Simulation summary

Crystal, Case, Functional, Remark, Result
aqueous-phase oxidation of GeH2(SiH3)-SiH3 (a model cluster for SiGe) with H2O2 at the Ge-Si bond, "3 more waters included explicitly, 1 mol dm⁻³ etchant, oxidation proceeds stepwise", ωB97M-V/SMD//B3LYP-D4, "this method missed its lab check; in ωB97M-V/SMD it lies below a neighboring minimum, so is no barrier from that side", "Gibbs energy of the first transition state relative to the separated reactants (Si-O forms and 2 H transfers, 25 °C) 100.4 kJ/mol"
aqueous cleavage of the Si-O bond of SiH3-OSiH3 (a cluster model of hydrogen silsesquioxane) by acid hydrolysis with H3O⁺, "explicit solvation by 3 further H2O, 1 mol dm⁻³ etchant, by an associative mechanism", ωB97M-V/SMD//B3LYP-D4, "this method missed its lab check; no saddle was found, so a constrained structure stands in for it; in ωB97M-V/SMD it lies below a neighboring minimum, so is no barrier from that side; probably too high, as the hydronium must stay beside the bond", "Gibbs energy of the first transition state relative to the separated reactants (Si-O forms, 25 °C) 70.2 kJ/mol"
HF-induced Si–O bond scission in Si(CH3)3–OSiH3 (low-k OSG cluster model) in water, "explicit solvation by 3 further H2O, 1 mol dm⁻³ etchant, by an associative mechanism", ωB97M-V/C-PCM//B3LYP-D4, "this method missed its lab check; in ωB97M-V/SMD it lies below a neighboring minimum, so is no barrier from that side", "Gibbs energy of the first transition state relative to the separated reactants (Si-F forms and 2 H transfers, 25 °C) 120.4 kJ/mol; Gibbs energy of the second transition state relative to the separated reactants (Si-O breaks and 2 H transfers, 25 °C) 117.5 kJ/mol"
the aqueous oxidation of the Ge-Si bond of GeH(SiH3)F-SiH3 (a cluster model of SiGe) by HO2⁻, "3 further explicit waters, etchant at 1 mol/L, multistep oxidation", PBE0-D3(BJ)/SMD//B3LYP-D4, "this method missed its lab check; no saddle was found, so a constrained structure stands in for it", "Gibbs energy of the first transition state relative to the separated reactants (Ge-O forms, 25 °C) 26.3 kJ/mol"
the aqueous cleavage of the Ge-Ge bond of Ge(GeH3)(SiH3)(OH)-GeH3 (a cluster model of SiGe) by HF2⁻, "3 further explicit waters, etchant at 1 mol/L, direct path with no adduct", LC-ωPBE-D3(BJ)/SMD//B3LYP-D4, "this method missed its lab check; no saddle was found, so a constrained structure stands in for it", "Gibbs energy of the first transition state relative to the separated reactants (Ge-F forms and Ge-Ge breaks, 25 °C) 145.9 kJ/mol"
rupture of the silicon-silicon bond in SiH(OSiH3)2-SiH3 (a molecular model of native oxide on Si) on attack by the HF2⁻ ion in water, "explicit solvation by 3 further H2O, 1 mol dm⁻³ etchant, by an associative mechanism", ωB97M-V/C-PCM//B3LYP-D4, "this method missed its lab check; no saddle was found, so a constrained structure stands in for it", "Gibbs energy of the first transition state relative to the separated reactants (Si-F forms and H transfer, 25 °C) 62.3 kJ/mol; Gibbs energy of the second transition state relative to the separated reactants (Si-Si breaks, 25 °C) 57.9 kJ/mol"
the aqueous cleavage of the Ga-N bond of GaCl2(H2O)-NH2 (a cluster model of GaN) by H3PO4, "3 further explicit waters, etchant at 1 mol/L, a path on which the metal first binds the new group", ωB97M-V/SMD//B3LYP-D4, "this method missed its lab check; in ωB97M-V/SMD it lies below a neighboring minimum, so is no barrier from that side; includes the metal's uptake of water; the metal may hold too few waters", "Gibbs energy of the first transition state relative to the separated reactants (Ga-O forms, 25 °C) 20.4 kJ/mol"
aqueous cleavage of the Si-Si bond of SiH2(OH)-SiH2CH3 (a cluster model of carbon-doped silicon) by F⁻, "explicit solvation by 3 further H2O, 1 mol dm⁻³ etchant, by an associative mechanism", r2SCAN-D4/SMD//B3LYP-D4, "this method missed its lab check; no saddle was found, so a constrained structure stands in for it", "Gibbs energy of the first transition state relative to the separated reactants (Si-F forms, 25 °C) 44.7 kJ/mol"